Computed values

According to DFT (PBEsol), interstitial O in a stack of amorphous HfO₂ between W(110) electrodes with 6.2 more O per nm² (at a depth of 3.4 Å into the electrode from interface 1, 8.8×10¹³ cm⁻²) (remark: one site in one model) has a net atomic charge of O from Bader analysis of -1.29 e.
According to r²SCAN+rVV10, O_Sb in AlSb (F-43m) has a Bader charge on O for defect charge state q = +1 of -1.72 e, a Bader charge on O for defect charge state q = 0 of -1.84 e and a Bader charge on O for defect charge state q = -1 of -1.83 e.